We ran HSE06-D3(BJ)//r²SCAN+rVV10 with a CCSD(T) cluster correction on the etch step (*O)2SiF2 + HF(g) + NH3(g) → (*O)SiF3 + *OH + NH3(g) (HF breaking the Si-O back bond, with NH3 as the proton's relay; once the site has reacted with 1 HF) on α-quartz SiO2(10-10) with 7.6 vicinal silanols per nm² (1.31 nm² cell) (remark: not checked against measurements; a proton is already shared or passed in the adsorbed state) and found that its combined adsorption energy E_ads of both molecules in the pre-reaction complex (negative if favourable) is -1.47 eV.